Computed values

When EuScMn4P4 (P2/m, monoclinic) is calculated with SevenNet-0 (machine-learned potential), the lowest optical-branch frequency at the BZ center (negative for an imaginary mode) is 96.10 cm^-1.
Measurements on unstrained SiC (3C, F-43m) find an electronic permittivity of 6.38 (298 K). Measurements on unstrained SiC (moissanite, P63mc) find a size of the birefringence of 0.043 (synthetic). Measurements on unstrained SiC (β, F-43m) find a refractive index of 2.647 (at 589 nm). When 3C-carborundum (F-43m, cubic) ((111) plane strained biaxially by -2%) is calculated with DFT (PBEsol), the lowest optical-branch frequency at the BZ center (negative for an imaginary mode) is 802.8 cm^-1, the average ε∞ is 6.991, the n_avg (long-wavelength limit, mean over directions) is 2.644 and the ne − no is 0.034.
When antifluorite dimagnesium silicide is calculated with PET-OMAD-S (machine-learned potential), the lowest optical-branch frequency at the BZ center (negative for an imaginary mode) is 256.0 cm^-1.
When LaAgOTe (P3m1, trigonal) is calculated with SevenNet-l3i5+D3(BJ) (machine-learned potential), the lowest optical-branch frequency at the BZ center (negative for an imaginary mode) is 49.18 cm^-1.